We ran HSE06+BSE on Ba2 Br2 C1 N2 (C2/m) ((001) in-plane biaxial strain of -0.5%) and found that its binding energy of the lowest Q = 0 exciton is 1.146 eV and its index of refraction n at a wavelength of 589 nm accounting for electron-hole attraction is 1.996.
When Ag2 Br6 Hf1 (P-31m) is calculated with HSE06+BSE, the binding energy of the lowest Q = 0 exciton is 1.002 eV and the energy of the first bright exciton is 2.613 eV.